DFT results

In4NSb3 (No. 38) by PET-OMAD-S (machine-learned potential) => formation energy per atom 0.14 eV atom⁻¹
HfNbO4 (No. 166) by SevenNet-l3i5 (machine-learned potential) => formation energy per atom -2.83 eV atom⁻¹